Ba₂RbO₆At in R-3, rhombohedral; r2SCAN+D3(BJ)-ATM; harmonic average of the effective mass of holes over crystal directions: 2.049 mₑ
CaLa2Ru in P4/mmm; DFT-PBEsol (remark: without LO-TO splitting); highest Γ-point phonon frequency: 135 cm⁻¹
ZnLiCsTe₂ in I-4m2, tetragonal; DFT-PBEsol; computed band gap: 1.57 eV
ZnBaSbH in P3m1, trigonal; DFT-PBEsol; lowest optical-branch frequency at the BZ center (negative for an imaginary mode): 98.88 cm⁻¹
YCd2SbO6 in R3; mBJ; effective mass of electrons: 0.39 mₑ
Sr2PdPtO6 in P312; rMS-RPBEl; effective mass of electrons: 1.79 mₑ
Zr₆C₅ in C2/m, monoclinic, in the Ti₆C₅ lattice; DFT-r2SCAN; mean nearest-neighbour (NN) spacing: 2.142 angstrom; average distance from the Zr site to its 5 nearest neighbors: 2.166 angstrom
YMg₂ in P6/mmm, hexagonal; DFT-r2SCAN; ab-plane electron-phonon resistivity at 300 K: 23.38 μΩ-cm; phonon-limited resistivity along the c axis at 300 K: 15.32 μΩ-cm; electron-phonon coupling constant λ: 0.337; electron mean free path (EMFP) at 300 K: 7.575 nm
Al₈Nb₃Y in R3m, rhombohedral; DFT-PBEsol; E_form: -0.31 eV per atom
Hf2CAs in R3m; DFT-PBEsol; B0: 178 GPa
MnInO₃ in P6₃/mmc, hexagonal, P = 3 GPa; DFT-HSE06 (remark: doubtful); computed band gap: 0.38 eV
Al₄InPAs₄ in R3m, rhombohedral, +3% (0001) biaxial strain, out-of-plane dimension fixed; DFT-r2SCAN; mean nearest-neighbour (NN) spacing: 2.477 angstrom; shortest Al–neighbor distance in the first coordination shell: 2.393 angstrom; d_max from Al to its first coordination shell: 2.529 angstrom